{"formula": "trigonal BiO6SbSr", "sg": "P312", "case": "[11-20] axis strained uniaxially by -1.5%", "xc": "r2SCAN meta-GGA", "average transverse strain [%]": 0.572}
{"formula": "trigonal O2Sc2Se", "sg": "P-3m1", "case": "[0001] axis strained uniaxially by -2%", "xc": "r2SCAN meta-GGA", "average transverse strain [%]": 0.581}
{"formula": "rhombohedral GaSb", "sg": "R-3m", "case": "[0001] axis strained uniaxially by -1%", "xc": "r2SCAN meta-GGA", "average transverse strain [%]": 0.198}
{"formula": "trigonal AlAsGa2Sb2", "sg": "P3m1", "case": "[0001] axis strained uniaxially by +1.5%", "xc": "r2SCAN meta-GGA", "average transverse strain [%]": -0.285}
{"formula": "hexagonal ordered Sn0.5Ge0.5", "sg": "P-6m2", "case": "[0001] axis strained uniaxially by +0.75%", "xc": "r2SCAN meta-GGA", "average transverse strain [%]": -0.113}
{"formula": "MgAg2SiSe4", "sg": "I-42m", "case": "-1.5% uniaxial strain along [001]", "xc": "HSE06 hybrid DFT", "average transverse strain [%]": 0.591}
{"formula": "InGaTe", "sg": "P3m1", "case": "-1% uniaxial strain along [0001]", "xc": "r2SCAN meta-GGA", "average transverse strain [%]": 0.471}
{"formula": "trigonal S3Se5Sn3Ti", "sg": "P3m1", "case": "[1-100] axis strained uniaxially by -0.8%", "xc": "rVV10", "average transverse strain [%]": 0.240}
{"formula": "trigonal S2SeSn2Te", "sg": "P3m1", "case": "[1-100] axis strained uniaxially by +1%", "xc": "r²SCAN+D3(BJ)", "average transverse strain [%]": -0.341}
{"formula": "BeZnSe2", "sg": "P-4m2", "case": "+1% uniaxial strain along [001]", "xc": "r2SCAN meta-GGA", "average transverse strain [%]": -0.324}
{"formula": "LiNbO3-type MgTiO3", "sg": "R3c", "case": "-1% uniaxial strain along [11-20]", "xc": "r2SCAN meta-GGA", "average transverse strain [%]": 0.294}
{"formula": "tetragonal ordered Sc0.5In0.5N", "sg": "P-4m2", "case": "[001] axis strained uniaxially by -1.5%", "xc": "r2SCAN meta-GGA", "average transverse strain [%]": 0.607}
{"formula": "trigonal Pb3S2Se4Sn3", "sg": "P-3m1", "case": "[1-100] axis strained uniaxially by +1.5%", "xc": "r2SCAN meta-GGA", "average transverse strain [%]": -0.455}
{"formula": "tetragonal Au4Nb", "sg": "I4/m", "case": "[001] axis strained uniaxially by -1.6%", "xc": "r2SCAN meta-GGA", "average transverse strain [%]": 0.699}
{"formula": "Ba2Sb", "sg": "I4/mmm", "case": "-1% uniaxial strain along [110]", "xc": "r2SCAN meta-GGA", "average transverse strain [%]": 0.160}
{"formula": "tetragonal C2Ge3La2SiW4", "sg": "I4mm", "case": "[110] axis strained uniaxially by +0.8%", "xc": "r2SCAN meta-GGA", "average transverse strain [%]": -0.150}